[DFT-HSE06] wurtzite BP (P63mc), (11-20) surface, ending in BP over BP, from the bulk band edges: ionization potential (IP) = 5.3 eV
[r2SCAN+U] steedeite (Mn2NaH2Si3BO11), (001) surface plane, top layer H (out of NaH), then O, B, O, HO, O, O, Na (out of NaH), Si, Si and O, from the bulk band edges: ionization potential (IP) = 6.5 eV